| Formula | Symmetry | System | Theory | Result |
|---|---|---|---|---|
| Hf2Se3Te | P3m1 | neutral Te vacancy, 24-atom cell | PBE | N(E) within ~0.4 eV of EF 0.303 states/eV per atom |
| AlGaN₂ (11-20) | P3m1, #156 | 6.3 Å film | r²SCAN | specific surface energy 2.19 J/m^2 |
| HfS₄Zr | P-3m1, #164 | As-on-S substitution (As(S)) (site 2 of 4), 1 in 24 | PBE+D3(BJ) | a-axis length 3.617 Å; unit-cell edge length c 22.77 Å; average of the 3 shortest interatomic distances from the doping site 2.663 Å; volume change per atom -0.660 % |
| Al₅GaN₆ (10-10) | P31m, #157 | 14.1 Å film | HSE06@PBE | ionization energy 6.76 eV |